{"compound": "orthorhombic SrRuO₃", "method": "PBEsol", "formation enthalpy [eV per atom]": -1.88}
{"compound": "VCo₃Pd₂", "space_group": "C2/m, No. 12", "system": "cell parameters taken from VCo₃Ni₂", "method": "PBEsol+DMFT", "long-time d-shell moment in the paramagnet (maximum over sites) [μB]": 0.364, "maximum short-time (τ = 0) d-shell moment [μB]": 1.854, "mass enhancement factor": 1.545}
{"compound": "pyrochlore Lu₂V₂O₇", "system": "at a pressure of 8 GPa", "method": "r²SCAN", "remark": "doubtful: the average over energy may be far from the value at the Fermi level itself, and can even change the other way", "density of states N(E) averaged over approximately EF ± 0.4 eV [states/eV per atom]": 0.225}
{"compound": "wurtzite GaAs", "space_group": "P6₃mc, No. 186", "method": "PBEsol", "electron band mass [m0]": 0.03, "experiment": "GaAs (F-43m): electron mass = 0.066 m_e (band edge)"}
{"compound": "K5CoSeO2", "space_group": "P4/mmm", "method": "PBEsol", "formation enthalpy [eV per atom]": -1.10}
{"compound": "Hf2NbMo3", "space_group": "R-3m", "method": "PBEsol", "density of states N(E) averaged over approximately EF ± 0.2 eV [states/eV per atom]": 0.598}
{"compound": "IrCo2NiAl4", "space_group": "R-3m", "method": "MS-B86bl", "density of states N(E) averaged over approximately EF ± 0.2 eV [states/eV per atom]": 0.234, "spin polarisation of the electronic states near the Fermi level [%]": 32.33, "largest atomic spin magnetic moment [μB]": 0.863}
{"compound": "Pb₈S₅Se₃", "space_group": "Cm, No. 8", "system": "Cm-ordered, unlike-pair fraction 50%", "method": "r²SCAN", "formation enthalpy [eV per atom]": -0.67}
{"compound": "KLaAs", "space_group": "Imm2, No. 44", "method": "r²SCAN", "atomic volume [Å³/atom]": 31.5}
{"compound": "RhAgF6", "space_group": "R-3", "method": "r²SCAN", "total magnetic moment per atom [μ_B/atom]": 0.25}
{"compound": "Ge2CdBi2", "space_group": "I4/mmm", "method": "HSE06", "atomic volume [Å³/atom]": 25.4}
{"compound": "Cd₃SbBr₃", "space_group": "Pm3̄m, No. 221", "method": "optB88-vdW", "atomic volume [Å³/atom]": 29.3}
{"compound": "HfTi₃SiC₂", "space_group": "Cmcm, No. 63", "method": "vdW-DF3-opt2", "atomic volume [Å³/atom]": 13.3}
{"compound": "Co2Pd3Pt4", "space_group": "C2/m", "method": "PET-OMat-S (machine-learned potential)", "compression modulus [GPa]": 190}
{"compound": "NbMo₃SSe₇", "space_group": "P3m1, No. 156", "method": "OFR2", "density of states N(E) averaged over approximately EF ± 0.4 eV [states/eV per atom]": 0.233}
{"compound": "La₃Si₂C₂", "space_group": "I4/mmm, No. 139", "method": "PBEsol", "elastic tensor component C33 [GPa]": 135.9, "elastic tensor component C44 [GPa]": 29.32, "Poisson's ratio (Voigt–Reuss–Hill average)": 0.297, "longitudinal acoustic velocity (polycrystalline average) [km s⁻¹]": 4.741, "polycrystalline transverse sound velocity [km s⁻¹]": 2.548, "elastic Debye temperature θD [K]": 308.5}
{"compound": "Ba₃MoO₆", "space_group": "C2/m, No. 12", "method": "PET-MAD-S 1.6 (machine-learned potential)", "remark": "without LO-TO splitting", "highest Γ-point phonon frequency [1/cm]": 762}
{"compound": "La3Ru2Ge3", "space_group": "C2/m", "system": "-2% biaxial strain in the (010) plane", "method": "PBEsol", "atomic volume [Å³/atom]": 21.9}
{"compound": "TaNb₂", "space_group": "Fd3̄m, No. 227", "method": "PBEsol", "volumetric mass density [g/cc]": 11.23, "average nearest-neighbor distance ⟨dNN⟩ [Å]": 2.830, "a-axis lattice constant [Å]": 7.570, "⟨d⟩ from the Nb site to its 6 NNs [Å]": 2.676}
{"compound": "Sc8TeO3", "space_group": "I4mm", "method": "PBEsol", "atomic volume [Å³/atom]": 18.6}
{"compound": "Gadox (Gd₂O₂S)", "system": "biaxially strained by +1.5% in the (112̄0) plane", "method": "PBEsol", "a-axis lattice constant [Å]": 3.852, "c [Å]": 6.695, "volumetric mass density [g/cc]": 7.410, "average nearest-neighbor distance ⟨dNN⟩ [Å]": 2.405, "shortest Gd–neighbor distance in the first coordination shell [Å]": 2.283, "largest Gd–ligand distance in the first coordination shell [Å]": 2.324, "experiment": "unstrained Gd2O2S (P-3m1): a = 3.848, c = 6.641 Å (powder, XRD pattern fitting), density = 7.3 g/cm³ (Tb-activated phosphor)"}
{"compound": "Ni₃Si", "space_group": "Pm3̄m, No. 221", "method": "MS-PBEl", "atomic volume [Å³/atom]": 10.4}
{"compound": "Co2AgS4", "space_group": "Fd-3m", "method": "r²SCAN", "density of states N(E) averaged over approximately EF ± 0.4 eV [states/eV per atom]": 0.481}
{"compound": "Pt₆CuSb", "space_group": "P4/mmm, No. 123", "system": "P4/mmm-ordered, unlike-pair fraction 67%", "method": "r²SCAN", "volumetric mass density [g/cc]": 18.20, "average nearest-neighbor distance ⟨dNN⟩ [Å]": 2.752}
{"compound": "Y₂Fe₂In", "space_group": "Cmmm, No. 65", "system": "biaxially strained by -1.6% in the (010) plane", "method": "r²SCAN", "calculated energy gap [eV]": 0.00}
{"compound": "Ca₃W₂O₇", "space_group": "I4/mmm, No. 139", "method": "PBEsol", "formation enthalpy [eV per atom]": -2.47}
{"compound": "Mn₅Ni", "space_group": "P6̄2m, No. 189", "method": "PET-OMat-S (machine-learned potential)", "Voigt–Reuss–Hill shear modulus [GPa]": 97.58, "E_Hill [GPa]": 244.0, "elastic tensor component C11 [GPa]": 314.1, "elastic tensor component C12 [GPa]": 112.1, "elastic tensor component C13 [GPa]": 71.97, "elastic tensor component C33 [GPa]": 327.6}
{"compound": "BeNi₂Si", "space_group": "P4/mmm, No. 123", "method": "GW (G₀W₀@PBEsol)", "density of states N(E) averaged over approximately EF ± 0.2 eV [states/eV per atom]": 0.550, "mean magnitude of the group velocity on the Fermi surface [10⁵ m/s]": 5.006}
{"compound": "In2B3N3P2", "space_group": "I-4m2", "method": "r²SCAN", "remark": "doubtful", "refractive index n (λ = 589 nm)": 1.931, "k (589 nm)": 3.235}
{"compound": "C13H12N2O2", "space_group": "P-1", "system": "+1.6% biaxial strain in the (001) plane", "method": "rVV10", "remark": "doubtful", "orientationally averaged effective hole mass (harmonic average) [m0]": 4.325}
{"compound": "FePt5Zn4", "space_group": "P4/mmm", "method": "rVV10", "elastic tensor component C13 [GPa]": 144.0, "elastic tensor component C33 [GPa]": 209.7, "elastic tensor component C44 [GPa]": 74.84, "largest atomic spin magnetic moment [μB]": 3.071, "E_MAE (easy axis > 0) [meV/atom]": -0.214, "MCA energy density (+ easy axis, − easy plane) [MJ/m³]": -2.308}
{"compound": "Pb₃Mg₂Sn₃S₈", "space_group": "Cm, No. 8", "method": "PET-OMAD-S (machine-learned potential)", "formation enthalpy [eV per atom]": -0.72}